Computed values

dissociation of adsorbed (CH3)2NNH2 into CH3N(CH2)NH2* and H* on Ru(0001) carrying 0.6 p-cymene per nm², 1.59 nm² cell, cymene: p-cymene; rev-vdW-DF2 (remark: this method missed its lab check on clean surfaces' barriers); barrier height from the adsorbed reactant to the transition state 0.62 eV
reaction (CH3)2NNH2* → N(CH3)2* + NH2* on Rh(111) precovered with 1.9 (MeCp) per nm², supercell area of 1.57 nm²; RPBE//rev-vdW-DF2 (remark: the reactant is unbound in this method, so this means little); barrier height from the adsorbed reactant to the transition state 0.52 eV
dissociation of adsorbed Ir(acac)(CO)2 into adsorbed Ir(acac)(CO) and CO on Ir(211) holding 2.2 Si adatoms per nm², 1.82 nm² cell, acac: acetylacetonate; rev-vdW-DF2 (remark: this method missed its lab check on clean surfaces' barriers); barrier height from the adsorbed reactant to the transition state 0.11 eV; apparent activation barrier, referenced to the gas-phase reactant -3.28 eV
the reaction MoH2Cp2* → MoH2(cyclo[CCHCHCHCH])(Cp)* + H* on Mo(321) precovered with 10.8 NH per nm², 1.67 nm² cell; RPBE//rev-vdW-DF2 (remark: a pose with a barely broken bond is lower; an adsorbed state may be short-lived; the reactant is unbound in this method, so this means little); barrier height from the adsorbed reactant to the transition state 3.00 eV